Computed values

- delta-Al3Pd2 [P-3m1], +2% isotropic strain within the (11-20) plane: r²SCAN (remark: doubtful) energy relative to the unstrained cell 9.604 meV/atom
- Ba4SrAu2S7O [Cm], +3% biaxial strain in the (100) plane: r²SCAN energy relative to the unstrained cell 6.331 meV/atom, mean in-plane stress, positive in tension 1.171 GPa
- Ga2Te5 [I4/m], +2.4% strain along the [001] axis, no transverse cell relaxation: r²SCAN energy relative to the unstrained cell 3.641 meV/atom, uniaxial stress, positive in tension 1.469 GPa
- chalcopyrite InCuSe2, +2.4% isotropic strain within the (110) plane: r²SCAN energy relative to the unstrained cell 9.077 meV/atom, mean in-plane stress, positive in tension 2.441 GPa
- Cd2AgCuBa2S5 [Cm], +2.25% isotropic strain within the (001) plane: PBEsol energy relative to the unstrained cell 6.794 meV/atom, mean in-plane stress, positive in tension 2.080 GPa
- Zn3Cd3S2Te4 [Cm], +1.5% biaxial strain in (001), no Poisson relaxation: PET-OMAD-S (machine-learned potential) energy relative to the unstrained cell 4.290 meV/atom, mean in-plane stress, positive in tension 1.569 GPa
- Sc2PbTiO6 [R3], +1.2% biaxial strain in the (0001) plane: PBEsol energy relative to the unstrained cell 3.404 meV/atom, mean in-plane stress, positive in tension 3.683 GPa
- Zn3HgSe2Te2 [P3m1], uniaxial strain ε = +1.5% along [11-20]: BLYP energy relative to the unstrained cell 0.772 meV/atom, uniaxial stress, positive in tension 0.622 GPa